Computed values

HSE06 with spin-orbit coupling predicts that InGe2SbTe5 [P3m1, No. 156] has a narrowing of HSE06's band gap by spin-orbit coupling of 0.00 eV. HSE06 with spin-orbit coupling predicts that tantalum niobium selenide (TaNb3Se2) [C2/m, No. 12] has a narrowing of HSE06's band gap by spin-orbit coupling of 0.00 eV. HSE06 with spin-orbit coupling gives thallium molybdenum sulfide (TlMo3S3) [P63/m, No. 176] a narrowing of HSE06's band gap by spin-orbit coupling of 0.00 eV. HSE06 with spin-orbit coupling gives bismuth selenide (Bi8Se3) [R-3m, No. 166] a narrowing of HSE06's band gap by spin-orbit coupling of 0.00 eV. HSE06 with spin-orbit coupling gives bismuth platinum telluride (BiPtTe) [P213, No. 198] a narrowing of HSE06's band gap by spin-orbit coupling of 0.00 eV. HSE06 with spin-orbit coupling predicts that AuGeTe [Pmn21, No. 31] has a narrowing of HSE06's band gap by spin-orbit coupling of 0.00 eV.